Computed values

Within LDA+U, a (110)-oriented tetragonal K2NiO2 surface (space group I4/mmm) (film thickness 11.1 Å) is found to have an electron affinity χ of 2.53 eV. Within PBEsol+D3, a (10-10)-oriented trigonal Cs2LaAgI6 surface (space group P-3m1) (film thickness 14.5 Å) is found to have an electron affinity χ of 2.35 eV. Within MVS, a freestanding sheet of monoclinic HfSTe (space group Pm) (1-layer-thick film) (remark: doubtful: the cells may differ in a second way, such as a distortion that only some of them made, so their differences needn't come from the stated change) is found to have an electron affinity χ of 4.86 eV. Within DFT-r2SCAN, a freestanding sheet of Re2SSeTe2 is found to have an electron affinity χ of 3.96 eV. Within WC, a (11-20)-oriented trigonal AlBNP surface (space group P3m1) (film thickness 7.9 Å) is found to have an electron affinity χ of 3.47 eV. a (110)-oriented monoclinic FeAs4 surface (space group C2/m) (film thickness 10.5 Å) was studied in r2SCAN+rVV10, where its electron affinity χ equals 4.95 eV. Within DFT-r2SCAN, a (110)-oriented monoclinic Tl2RuCl2Br4 surface (space group C2/m) (film thickness 22.6 Å) is found to have an electron affinity χ of 5.97 eV. A freestanding sheet of monoclinic ordered MoS1.5Te0.5 (space group P2/m) (2-layer stack) was studied in DFT (LDA), where its electron affinity χ equals 3.87 eV. a (100)-oriented orthorhombic Ga2AlSb3 surface (space group Cmc21) (film thickness 19.4 Å) was studied in TASK, where its electron affinity χ equals 3.26 eV. a (11-20)-oriented rhombohedral MgCdHg2Te4 surface (space group R3m) (film thickness 9.2 Å) was studied in HSE12, where its electron affinity χ equals 3.76 eV. a (110)-oriented AlAs surface (film thickness 6.0 Å) was studied in PBE0@PBE, where its electron affinity χ equals 4.51 eV. Experiment gives AlAs (F-43m) an electron affinity of 3.5 eV (300 K). a (001)-oriented cubic Zr2C surface (film thickness 9.3 Å) was studied in DFT-HSE06 (remark: doubtful), where its electron affinity χ equals 3.33 eV. Within DFT-HSE06, a (110)-oriented monoclinic LiMnF4 surface (space group P21/c) (film thickness 8.5 Å) is found to have an electron affinity χ of 4.83 eV. a (010)-oriented monoclinic BaScAuSe3 surface (space group P21/m) (film thickness 6.1 Å) was studied in r2SCAN+SOC, where its electron affinity χ equals 3.39 eV. Within DFT-r2SCAN, a (100)-oriented tetragonal Ga4NPAs2 surface (space group I-42m) (film thickness 13.3 Å) is found to have an electron affinity χ of 4.45 eV. Within DFT (LDA), a freestanding sheet of Pd2Se3 is found to have an electron affinity χ of 4.68 eV. a (110)-oriented orthorhombic Tl2S2Te surface (space group Cmc21) (film thickness 17.8 Å) was studied in DFT-HSE06, where its electron affinity χ equals 3.35 eV. Within DFT-r2SCAN, the (0001) surface of hexagonal K3Bi (space group P63/mmc) (21.7 Å film) is found to have an electron affinity χ of 1.88 eV. Within HISS, a freestanding sheet of monoclinic GeAsSe (space group C2/m) (3-layer stack) is found to have an electron affinity χ of 3.98 eV. a (010)-oriented laurionite-type SrHOI surface (film thickness 8.4 Å) was studied in DFT-r2SCAN, where its electron affinity χ equals 1.34 eV. Within DFT-r2SCAN, the (100) surface of Mg4ZnSe5 (space group I-4m2) (6.2 Å film) is found to have an electron affinity χ of 3.26 eV. Within DFT-r2SCAN, a (100)-oriented orthorhombic SrMg2O3 surface (space group Immm) (film thickness 8.3 Å) is found to have an electron affinity χ of 1.90 eV. Within PBEsol+SOC, a (010)-oriented monoclinic MgPb3S3Se surface (space group Cm) (film thickness 10.2 Å) is found to have an electron affinity χ of 4.32 eV. Within DFT-r2SCAN, a (100)-oriented monoclinic YSc4N5 surface (space group C2/m) (film thickness 18.6 Å) is found to have an electron affinity χ of 3.32 eV.